ZnMn₂TiO₆ (space group R3), +1.5% biaxial strain parallel to (0001), zero out-of-plane strain by DFT (r2SCAN) -> net magnetic moment 0.20 μB per atom
WGeO₄ (space group Pnna), (001) in-plane biaxial strain of +1% by sX-LDA -> calculated band gap 1.58 eV